DFT results

* PdCuAl2 in P4/mmm: PBEsol N(E) within ~0.2 eV of E_F 0.210 states/eV per atom, Fermi velocity averaged over the Fermi surface 10.92 10⁵ m/s, arithmetic mean of the Voigt and Reuss shear moduli 54.35 GPa, Hill-averaged Young's modulus 145.8 GPa, elastic tensor component C11 254.7 GPa, elastic tensor component C12 64.71 GPa
* trigonal diniobium carbide in P-3m1, #164, +2.4% biaxial strain in the (10-10) plane: PBEsol N(E) within ~0.2 eV of E_F 0.428 states/eV per atom, Fermi velocity averaged over the Fermi surface 4.857 10⁵ m/s, strain energy 14.18 meV per atom, average in-plane stress (tensile positive) 7.025 GPa
* tetragonal CuInSn in P42/mmc, #131, on the lattice of AuInSn: optB86b-vdW N(E) within ~0.2 eV of E_F 0.414 states/eV per atom
* tetragonal Nb3W2Al in P4/mmm, #123: r2SCAN+SOC N(E) within ~0.2 eV of E_F 0.566 states/eV per atom